Simulation summary

formula  case  method  remark  ⁶⁷Zn quadrupole coupling constant (C_Q) [MHz]
amorphous In-Ga-Zn oxide (In:Ga:Zn = 1:3:6)  Zn atom (bonded to 3 O at 1.84 to 1.93 Å), defect-free, quenched sample 8  LAK on r²SCAN geometries  such values missed their lab check; a learned potential made the glass  53.3
amorphous In-Zn-O with In:Zn = 1:1  Zn atom (bonded to 3 O and 1 H; to 4 O without the defect; 1.77 Å from the defect) at an O vacancy holding one H (charge -1; as H on metal; the missing O was bonded to 1 In and 2 Zn; nearest metals Zn at 1.7 Å, In at 1.9 Å, Zn at 2.0 Å, Zn at 3.1 Å and Zn at 3.4 Å)  HSE06 on r²SCAN geometries  such values missed their lab check; a learned potential made the glass; it may ionize in a larger cell; metals trap two of the electrons, and in HSE06 such forms are almost never as stable as charge +1  -21.0